Interstitial Na in α-quartz SiO2 (P3221) (charge 0, spin 1/2, about C1 symmetry) was studied in hybrid DFT (HSE06) (remark: this charge is never the stable one), where its net spin on all the Na atoms equals 0.00 electrons, its net spin on all the O atoms equals 0.41 electrons and its net spin on all the Si atoms equals 0.59 electrons.